Simulation summary

2H-tin(IV) sulfide (space group P-3m1, #164), sheet, layer count 3 by r²SCAN+D3(BJ) → EA 5.19 eV [measured: SnS2 (P-3m1): electron affinity 4.2 eV]
millerite (NiS) (space group R3m) by PBEsol → density of states within about 0.4 eV of the Fermi energy 0.504 states/eV per atom